{"compound": "ordered Mg0.5Zn0.5O", "space_group": "R-3m", "system": "neutral O vacancy (next to 6 Mg), 32-atom supercell", "method": "GGA-PBE", "mean radial displacement of the defect's first coordination shell (positive outward) [angstrom]": 0.021, "maximum change in position of a host atom [angstrom]": 0.022}
{"compound": "ordered Cd0.5Mg0.5WO4", "space_group": "P2", "method": "GGA-PBE", "lattice constant a [angstrom]": 4.898, "length of lattice vector b [angstrom]": 5.885, "length of lattice vector c [angstrom]": 5.056, "mass per unit volume [g/cc]": 7.208, "mean nearest-neighbour distance [angstrom]": 1.902, "β (conventional cell) [degrees]": 91.13}
{"compound": "C15 Laves phase BaPd2", "method": "vdW-DF-cx", "D(E) averaged from about 0.4 eV below to about 0.4 eV above E_F [states/eV per atom]": 0.286}
{"compound": "InTe", "space_group": "P-6m2", "system": "atomically thin sheet, 2-layer stack", "method": "PBE+D3(BJ)", "mean nearest-neighbour distance [angstrom]": 2.824, "thickness d from the bottommost to the topmost atom [angstrom]": 14.30, "average interlayer distance d [angstrom]": 8.707}
{"compound": "InAl3O6", "space_group": "R3", "system": "neutral In-on-Al antisite (site 2 of 3), 40-atom cell, from the pure elements", "method": "GGA-PBEsol", "remark": "doubtful", "ΔE_f [eV]": 4.13}
{"compound": "Sr2HfTiO6", "space_group": "Fm-3m", "method": "GGA-PBE", "B_0 [GPa]": 166}
{"compound": "ordered Mg0.25Cd0.5Zn0.25S", "space_group": "Pm", "system": "neutral Mg vacancy, 32-atom supercell at -1.2% equibiaxial strain in (001) ({10-10} in the parent's Miller-Bravais indices), pure elements as reservoirs", "method": "r²SCAN", "remark": "doubtful: it includes the strain energy of another functional's geometry", "ΔE_f [eV]": 6.12}
{"compound": "BaSr2Hg3", "space_group": "P-3m1", "method": "TPSS", "D(E) averaged from about 0.4 eV below to about 0.4 eV above E_F [states/eV per atom]": 0.674}
{"compound": "FeRu", "space_group": "C2/m", "method": "SevenNet-l3i5 (machine-learned potential)", "shear modulus (VRH average) [GPa]": 99.05, "Young's modulus (Voigt–Reuss–Hill average) [GPa]": 265.2, "ω_max(Γ) of the simulation cell [cm-1]": 302.4, "ΔE_mix vs. P63/mmc Ru and P63/mmc Fe [meV/atom]": 36.41, "Poisson's ratio (Voigt–Reuss–Hill average)": 0.339, "v_L (polycrystal) [km s⁻¹]": 6.182}
{"compound": "ordered Hf0.5Ti0.5O2", "space_group": "Pmc21", "method": "r²SCAN", "calculated width of the largest electronic gap close to E_F [eV]": 3.175, "calculated HOMO-LUMO energy gap ΔE_HL [eV]": 3.175, "measured": "Hf0.5Ti0.5O2 (orthorhombic, Pbcn): optical gap = 3.42 eV (nanostructure, nanocrystalline sputtered film, allowed indirect transition, optical transmission)"}
{"compound": "Sn2AsBr", "space_group": "Pmn21", "method": "rev-vdW-DF2", "calculated bandgap energy [eV]": 0.31}
{"compound": "ordered Sb2Se1.5TeS0.5", "space_group": "Cm", "method": "PBEsol+D3", "formation enthalpy [eV atom⁻¹]": -0.23}